Computed values

r2SCAN + spin-orbit coupling gives holes in Bi6WO12 (R-3) a highest power factor over relaxation time (with a coefficient of at least 100 microvolt per K, 300 K) of 7.8 ×10¹⁰ W/(m K² s).